DFT results

- HfTi3O8 (Cm), -0.75% biaxial strain in the (001) plane: DFT-PBE longest distance from Ti to its first shell of neighbours 1.997 Å, strain normal to the (001) plane 0.915 %